DFT results

With HSE06+D3(BJ), we obtain for rhombohedral ClHLu (R-3m) a formation energy of -1.58 eV/atom.
With optB88-vdW, we obtain for tetragonal Mg₂PdPt (P4/mmm) a density of states within about 0.2 eV of the Fermi level of 0.274 states/eV per atom and a mean Fermi velocity of 9.204 10⁵ m/s.
Calculations on rhombohedral ordered In₀.₅Ga₁.₅Ge₂O₇ (R-3m) with DFT-r2SCAN yield a formation energy of -1.74 eV/atom.
With TASK, we obtain for tetragonal O₂SSrZr (P4mm) an electron effective mass of 0.54 m_e.